| crystal | space group | theory | NN Ni–Ge separation [Å] | shortest Ge–Ge distance [Å] | NN Ca–Ge separation [Å] | NN Ca–Ni separation [Å] |
|---|---|---|---|---|---|---|
| calcium nickel germanide Ca2NiGe3 | Pmm2, no. 25 | DFT (r2SCAN) | 2.27 | 2.47 | 3.12 | 3.17 |